Task: estimate the G0W0@ωB97X-D3(BJ)//ωB97X-D3(BJ) result for gaseous WH6 (name: tungsten hexahydride) (remark: not checked against measurements).
Answer: IE of occupied level 1, numbered from the top with degenerate levels merged 11.0 eV, IE of occupied level 2, numbered from the top with degenerate levels merged 11.8 eV, IE of occupied level 3, numbered from the top with degenerate levels merged 12.1 eV and IE of occupied level 4, numbered from the top with degenerate levels merged 14.8 eV

Q: What does G0W0@ωB97X-D3(BJ)//ωB97X-D3(BJ) give for gaseous Ir(allyl)2 (name: bis(allyl)iridium) (remark: not checked against measurements)?
A: The IE of occupied level 1, numbered from the top with degenerate levels merged is 7.5 eV, the IE of occupied level 2, numbered from the top with degenerate levels merged is 7.6 eV, the IE of occupied level 3, numbered from the top with degenerate levels merged is 8.0 eV, the IE of occupied level 4, numbered from the top with degenerate levels merged is 8.3 eV, the IE of occupied level 5, numbered from the top with degenerate levels merged is 8.6 eV and the IE of occupied level 6, numbered from the top with degenerate levels merged is 8.7 eV.

Task: estimate the G0W0@ωB97X-D3(BJ)//ωB97X-D3(BJ) result for gaseous In(O2CH)2 (name: bis(formato)indium) (remark: not checked against measurements).
Answer: IE of occupied level 1, numbered from the top with degenerate levels merged 8.8 eV, IE of occupied level 2, numbered from the top with degenerate levels merged 11.3 eV, IE of occupied level 3, numbered from the top with degenerate levels merged 11.6 eV, IE of occupied level 4, numbered from the top with degenerate levels merged 11.8 eV, IE of occupied level 5, numbered from the top with degenerate levels merged 12.2 eV and IE of occupied level 6, numbered from the top with degenerate levels merged 13.6 eV

Q: What does G0W0@ωB97X-D3(BJ)//ωB97X-D3(BJ) give for gaseous HfCl(NMe2)2 (name: chlorobis(dimethylamido)hafnium) (remark: not checked against measurements)?
A: The IE of occupied level 1, numbered from the top with degenerate levels merged is 6.2 eV, the IE of occupied level 2, numbered from the top with degenerate levels merged is 8.6 eV, the IE of occupied level 3, numbered from the top with degenerate levels merged is 8.9 eV, the IE of occupied level 4, numbered from the top with degenerate levels merged is 10.9 eV, the IE of occupied level 5, numbered from the top with degenerate levels merged is 11.4 eV and the IE of occupied level 6, numbered from the top with degenerate levels merged is 11.5 eV.

Task: estimate the G0W0@ωB97X-D3(BJ)//ωB97X-D3(BJ) result for gaseous Mn(OH)(acac) (name: (acetylacetonato)(hydroxo)manganese) (remark: not checked against measurements).
Answer: IE of occupied level 1, numbered from the top with degenerate levels merged 8.8 eV, IE of occupied level 2, numbered from the top with degenerate levels merged 8.9 eV, IE of occupied level 3, numbered from the top with degenerate levels merged 9.0 eV, IE of occupied level 4, numbered from the top with degenerate levels merged 9.7 eV, IE of occupied level 5, numbered from the top with degenerate levels merged 9.8 eV and IE of occupied level 6, numbered from the top with degenerate levels merged 10.3 eV

Q: What does G0W0@ωB97X-D3(BJ)//ωB97X-D3(BJ) give for gaseous PMe2(NCO) (name: (isocyanato)dimethylphosphine)?
A: The IE of occupied level 1, numbered from the top with degenerate levels merged is 9.1 eV, the IE of occupied level 2, numbered from the top with degenerate levels merged is 10.8 eV, the IE of occupied level 3, numbered from the top with degenerate levels merged is 12.2 eV, the IE of occupied level 4, numbered from the top with degenerate levels merged is 12.8 eV, the IE of occupied level 5, numbered from the top with degenerate levels merged is 14.3 eV and the IE of occupied level 6, numbered from the top with degenerate levels merged is 14.6 eV.

Task: estimate the G0W0@ωB97X-D3(BJ)//ωB97X-D3(BJ) result for gaseous WCl(OH) (name: chloro(hydroxo)tungsten) (remark: not checked against measurements; a ground state's spin is unsure).
Answer: IE of occupied level 1, numbered from the top with degenerate levels merged 7.1 eV, IE of occupied level 2, numbered from the top with degenerate levels merged 8.6 eV, IE of occupied level 3, numbered from the top with degenerate levels merged 8.6 eV, IE of occupied level 4, numbered from the top with degenerate levels merged 12.4 eV, IE of occupied level 5, numbered from the top with degenerate levels merged 13.4 eV and IE of occupied level 6, numbered from the top with degenerate levels merged 13.9 eV

Task: estimate the G0W0@ωB97X-D3(BJ)//ωB97X-D3(BJ) result for gaseous SiMe2(SiH3) (name: dimethyl(silyl)silicon) (remark: not checked against measurements).
Answer: IE of occupied level 1, numbered from the top with degenerate levels merged 7.6 eV, IE of occupied level 2, numbered from the top with degenerate levels merged 10.1 eV, IE of occupied level 3, numbered from the top with degenerate levels merged 10.4 eV, IE of occupied level 4, numbered from the top with degenerate levels merged 11.3 eV, IE of occupied level 5, numbered from the top with degenerate levels merged 12.4 eV and IE of occupied level 6, numbered from the top with degenerate levels merged 14.1 eV